DFT results

Task: estimate the SCAN result for AgAuSn2 (space group Pnnm) (remark: doubtful: it includes the strain energy of another functional's geometry).
Answer: energy of mixing from AuSn and AgSn in the P63/mmc structure -16.63 meV/atom